[PBE0-D3(BJ)//ωB97X-D3(BJ)] gaseous WMe5⁻, triplet, anion of: pentamethyltungsten (remark: the singlet is spin-contaminated, so the true gap is probably about twice this): electronic energy difference (singlet minus triplet) = 0.39 eV
[HISS + one-dimensional multiphonon theory with HSE06 coupling] monoclinic HfO2 (P21/c), Y on Hf's site, net spin 1 μB at charge 0 and 0 μB at charge -1 (remark: the same atoms are lower as another defect; the host also self-traps holes; from an extrapolated curve; near or past the s-wave limit, so it only shows fast capture; such values missed their lab check badly, and real capture can be far faster): direct multiphonon hole capture cross-section at 300 K, charge state -1 = 1.5e-12 cm²
[r2SCAN+rVV10] Me2S2 adsorbed on bare Cu(111), 1.14 intact molecules per nm² (remark: at best metastable, as a reacted form is lower in r2SCAN+rVV10): deformation energy of the surface = 0.09 eV, adsorbate deformation energy = 0.13 eV, interaction energy between the distorted adsorbate and distorted surface = -1.49 eV, non-local van der Waals contribution to the adsorption energy = -0.49 eV
[HSE06-D3(BJ)//r2SCAN+rVV10] amorphous SiO2 with 4.1 OH per nm², reaction O-H* + Hf(MeCp)2Me(OMe) → O-Hf(MeCp)2Me* + MeOH (Hf(MeCp)2Me(OMe) = methoxo(methyl)bis(methylcyclopentadienyl)hafnium) at a full inhibitor layer of butylphosphonic acid (bound by BuPO3H2 + OH* → PC4H10O3* + H2O; 3.4 per nm²), 1.45 nm² cell (remark: not checked against measurements; a spectator ligand has slipped on or left its metal; one patch of a glass that a learned potential made; the slab has a lower form): ΔE_rxn (separated reactants → adsorbed products) = 2.36 eV
[DFT (PBEsol)] sapphire (Al2O3), Ru atom occupying an Al lattice site (Ru_Al), charge state -1: distance between Ru and its 6 nearest O neighbours = 2.06 Å, harmonic ruthenium–oxygen stretch constant for the 6 closest oxygen atoms = 11.8 eV/Å²
[r2SCAN+rVV10] fluorinated (10-10) facet of wurtzite-phase ZnO carrying 11.9 F per square nanometre, ligand transfer F* + In(CH3)3 → CH3* + InF(CH3)2, which hands CH3 to a top Zn atom (originally bonded to 4 F and 1 O), 1.34 nm² slab cell (remark: not checked against measurements; the surface is metastable, as it has a lower form): binding energy of the reactant on the surface before reaction (negative if bound) = -1.03 eV, ΔE_rxn (separated reactants → separated products) = 0.26 eV, reaction energy to the adsorbed products, referenced to the separated reactants, excluding desorption = -1.41 eV, desorption energy of the gaseous reaction product = 1.67 eV, ΔE_rxn (separated reactants → separated products, lowest-energy surface configuration found) = 0.08 eV
[PBEsol (partly with r2SCAN force constants) + T-matrix and Boltzmann transport] β-Si3N4, Se atom occupying a N lattice site (Se_N), site: N 2c (3-fold axis), charge state: +1, 1E20 defects/cc, w/o free-carrier scattering (remark: the same calculation in r2SCAN missed its lab check on dopants that give free carriers; the defect's scattering is probably a little low; this method makes the pure crystal's conductivity far too high): κ_lat perpendicular to c at 300 K = 52.5 W/m-K, κ_L ∥ c at 300 K = 110 W/m-K
[LDA on r2SCAN geometries] Al (#225), slip by 1/6[11-2] on the (111) plane, ε_∥ = −2% (biaxial, in-plane, tension positive) (remark: not checked against measurements): γ_usf with in-plane atomic positions held fixed and relaxation along the plane normal = 169 mJ/m², generalised stacking fault energy at complete slip, with relaxation restricted to the normal direction = 131 mJ/m²
[optB88-vdW//rev-vdW-DF2] reaction Ti(Cp)* → Ti(cyclo[CCHCHCHCH])* + H* on Al-terminated γ-TiAl(110) (remark: the same calculation in rev-vdW-DF2 missed its lab check): activation energy (E_a) relative to the adsorbed reactant state = 1.80 eV
[RPBE ΔSCF on r2SCAN+rVV10 geometries] O(2×2)/Ru(0001) surface with hcp-site O at 1/4 ML coverage, C atom (in C7H9; bonded to 3 C, and to Ru of the surface) of the adsorbed product of the step Ru(EtCp)2 → Ru(EtCp)* + EtCp*, θ = 0.99 nm⁻² (remark: not checked against measurements; the product may have lower forms): core-level C 1s binding-energy shift (relative to C bonded to 3 C and Ru in gaseous Ru(EtCp)2, after adding the adsorbate-free surface's work function) = -0.54 eV
[ωB97M-V//ωB97X-D3(BJ)] gas-phase dissociation InMe2(CH2Ph)⁻ → InMe2⁻ + CH2Ph (remark: not checked against measurements): ΔE_diss(0 K) = 1.60 eV
[HSE06 hybrid DFT] c-Si, In on a lattice site paired with Zn on a lattice site (In_Si–Zn_Si), charge 0, spin 1/2, about Cs symmetry, nucleus: Si with 4 Si at 2.35 to 2.36 Å, 3.79 Å from the atom with the most spin, mean of 2 alike (remark: the cell is far too small for this state; the isotropic part lacks core polarization): smallest-magnitude principal value of the ²⁹Si hyperfine tensor = -0.98 MHz, ²⁹Si hyperfine parameter A_2 (principal values ordered by magnitude) = -1.28 MHz, ²⁹Si HF tensor principal value A_ii (largest in magnitude) = -11.0 MHz
[HSE06 on r2SCAN geometries] a-InGaZnO4 (cooling rate 3 K/ps), O atom (bonded to 1 In, 2 Ga and 1 Zn; 2.79 Å from the defect) at an O vacancy holding two H (charge +2; as one H on metal and a hydroxyl; the missing O was bonded to 3 Ga; nearest metals Ga at 1.6 Å, Ga at 2.1 Å, Ga at 2.7 Å, Ga at 2.9 Å and In at 3.4 Å) (remark: such values missed their lab check; a learned potential made the glass; includes a lasting rearrangement of the glass; the sign means little, as η is near 1): C_Q (e²qQ/h) of ¹⁷O = 3.06 MHz
[r2SCAN meta-GGA] Ti in place of Hf in a stack of (001) monoclinic HfO2 between (111) TiN electrodes, at interface 1, 2.8 Å from the electrode's outer plane, bonded to 6 O, 6.3×10¹³ per cm² (remark: one site in one model): electrons donated by the defect to the electrode (Bader) = -0.12, Ti–O bond length, the shortest bond of the Ti atom = 1.99 Å, QTAIM atomic charge of Ti = 1.91 e
[rev-vdW-DF2//r2SCAN+rVV10] bare W(110), reaction Hf(NMe2)4 → C8H23HfN4* + H* (by C-H scission; Hf(NMe2)4 = tetrakis(dimethylamido)hafnium) at a full inhibitor layer of HCOOH (bound by HCOOH → CHO2* + ½ H2; 7.4 per nm²), 1.48 nm² cell (remark: not checked against measurements; the inhibitors move aside, over an unknown barrier): E_TS relative to the separated reactants = 0.30 eV, activation barrier from the adsorbed state = 1.28 eV, shift of the transition-state energy by the inhibitor, inhibited less uninhibited surface, each at its best site = 3.34 eV, ΔE_rxn (separated reactants → adsorbed products) = -0.69 eV
[PBEsol on rescaled r2SCAN geometries] Rh (#225), He_i diffusion (remark: not checked against measurements): E_m (3D diffusion, without ZPE) = 0.21 eV, ZPE-corrected 3D migration barrier (ZPE from r2SCAN) = 0.17 eV
[PBEsol + dilute-defect thermodynamics with r2SCAN vibrations] Ni5Al3 (Cmmm), Al on Ni's site, site of multiplicity 2 and symmetry mmm, with the a axis shorter than b (remark: not checked against measurements): log10 c_eq (per lattice site) at 400 °C, stoichiometric composition = -4.0, base-10 logarithm of the equilibrium number of defects per lattice site at 400 °C in off-stoichiometric material with 0.2 at.% excess aluminum = -2.7, base-10 logarithm of the equilibrium number of defects per lattice site at 400 °C in off-stoichiometric material with 0.2 at.% excess nickel = -5.3
[PBEsol ΔSCF on r2SCAN+rVV10 geometries] Ir(111), with a quarter layer of O in fcc hollows (2×2), F atom (bonded to C; one of 2 alike) of intact adsorbed CF2, coverage 0.98 per nm² (remark: its lab check passed, but had no case like this; at best metastable, as a reacted form is lower): E_B(F 1s) (E_F = 0, calibrated to one experimental line) = 686.82 eV
[DFT (PBEsol)] Lu3Ir2Ge3 (#63), r²SCAN geometry, a < b < c setting: G/A (ballistic) across (111) = 0.366 ×10¹⁵ S/m²
[DD-r2SCAN] hexagonal La2O3 (P-3m1), vacancy of La, net spin 1 μB at charge 0 and 0 μB at charge -1, in a metastable form at charge -1 (remark: the same atoms are lower as another defect): configuration coordinate displacement ΔQ for the 0/-1 transition = 3.65 amu^½ Å, largest single-atom relaxation between charge states 0 and -1 = 0.26 Å
[ωB97M-V//ωB97X-D3(BJ)] electron-induced heterolytic cleavage AsHF2 → AsHF⁺ + F⁻ in the gas phase (remark: not checked against measurements): thermochemical reaction threshold ΔE(0 K) = 10.45 eV
[DD-RSH-CAM] Pb2ZrTiO6 (R3m), Cu on Zr's site (remark: this charge state isn't settled): shortest Cu–O bond length, q = +3 = 1.92 Å, magnitude of the Cu displacement from its lattice site for defect charge +3 = 0.47 Å, shortest Cu–O bond length, q = -2 = 1.97 Å, magnitude of the Cu displacement from its lattice site for defect charge -2 = 0.23 Å, shortest Cu–O bond length, q = -3 = 1.83 Å, magnitude of the Cu displacement from its lattice site for defect charge -3 = 1.07 Å
[r2SCAN meta-GGA] interstitial O in a non-crystalline In-Ga-Zn mixed oxide (In:Ga:Zn = 5:1:6 by moles of metal), charge -2, as an oxide ion, with O bonded to Ga at 2.13 Å, Zn at 2.15 Å, In at 2.15 Å, In at 2.17 Å (remark: a learned potential made the glass): highest harmonic vibrational frequency of the defect atoms (host fixed) = 480 cm-1, net atomic charge of that O from Bader analysis = -1.32 e
[r2SCAN+rVV10] Cu2O(100) with 5.6 bridging OH/nm² (model of native copper oxide), reaction O-H* + AlMe2(OiPr) → O-AlMe(OiPr)* + CH4 (AlMe2(OiPr) = isopropoxodimethylaluminium), in-plane cell area 1.43 nm² (remark: this method missed its lab check on barriers): E_TS relative to the separated reactants = -1.15 eV
[r2SCAN meta-GGA] amorphous ternary oxide containing indium and gallium in a mole ratio of 1 to 5, Ga atom (bonded to 4 O; 3.93 Å from the defect) at an O vacancy (charge +2; the missing O was bonded to 3 Ga; nearest metals Ga at 2.0 Å, Ga at 2.2 Å, Ga at 2.3 Å, Ga at 3.2 Å and Ga at 3.9 Å) (remark: such values missed their lab check; a learned potential made the glass; the sign means little, as η is near 1): ⁷¹Ga QCC (C_Q) = 9.1 MHz, EFG tensor asymmetry = 0.94
[scalar-relativistic r2SCAN] pair of neutral V and Cd atoms in vacuum, lowest-lying state found, unrestricted orbitals: difference between the numbers of majority- and minority-spin electrons at 1.3 Å = 5, difference between the numbers of majority- and minority-spin electrons at 1.4 Å = 5, difference between the numbers of majority- and minority-spin electrons at 1.5 Å = 5, difference between the numbers of majority- and minority-spin electrons at 1.6 Å = 5, difference between the numbers of majority- and minority-spin electrons at 1.8 Å = 5, difference between the numbers of majority- and minority-spin electrons at 2 Å = 5
[ωB97M-V/SMD//B3LYP-D4] the second transition state in the aqueous cleavage of the Si-Si bond of SiH2(SiH3)-SiH3 (a cluster model of silicon) by OH⁻, 3 further explicit waters, etchant at 1 mol/L, associative path; at this point: Si-Si breaks: Wiberg bond index of the Si–Si bond to the leaving group = 0.54, intrinsic atomic orbital (IAO) charge on the Si center = 0.64 e, charge of the departing Si atom in the intrinsic atomic orbital basis = -0.02 e
[scalar-relativistic Hartree-Fock] pair of neutral Zr and Tc atoms in vacuum, lowest-lying state found, unrestricted orbitals (remark: unlike r2SCAN's): difference between the numbers of majority- and minority-spin electrons at 0.4 Å = 3, difference between the numbers of majority- and minority-spin electrons at 0.45 Å = 3
[scalar-relativistic CCSD(T)] an isolated pair of neutral Na and Cd atoms, lowest electronic state found, classical scattering by the repulsive part of the potential, by centre-of-mass energy (remark: not checked against measurements): MTCS at 100 eV = 3.60 Å², MTCS at 300 eV = 2.12 Å², MTCS at 1000 eV = 1.03 Å², MTCS at 3000 eV = 0.490 Å²
[r2SCAN+rVV10] freestanding rutile-type SnO2 (P42/mnm) nanosheet with (110) faces and a thickness of 4 cation layers, 2×1 slab model with a 43 Å² cross section, 2 HCl added to each of its two faces (remark: not checked against measurements): tensile (+) or compressive (−) surface stress along the cell's 6.40 Å axis = -1.38 N/m, tension-positive surface stress at right angles to the cell's 6.40 Å side = 0.44 N/m, magnitude of the shear component of the surface stress along the 6.40 Å axis = 0.00 N/m
[transition-state theory on PBE0-D3(BJ)] gas-phase reaction Al(NEt2)3 → AlH(NEt2)2 + EtN=CHMe (remark: not checked against measurements; the saddle lies below the separated products): log10(k∞/s⁻¹) at 200 °C = -3.6, log10(k∞/s⁻¹) at 300 °C = -0.7, log10(k∞/s⁻¹) at 400 °C = 1.4
[LAK on r2SCAN geometries] amorphous ternary oxide containing indium and zinc in a mole ratio of 2 to 1, O atom (bonded to 3 In and 1 Zn; to 2 In and 1 Zn without the defect; 3.57 Å from the defect) at interstitial H (charge -1; as a hydroxyl; nearest metals In at 2.6 Å, Zn at 2.7 Å, In at 2.7 Å, In at 2.7 Å and Zn at 2.8 Å) (remark: such values missed their lab check; a learned potential made the glass; it may ionize in a larger cell; metals trap two of the electrons, and in HSE06 such forms are almost never as stable as charge +1): C_Q (e²qQ/h) of ¹⁷O = -1.93 MHz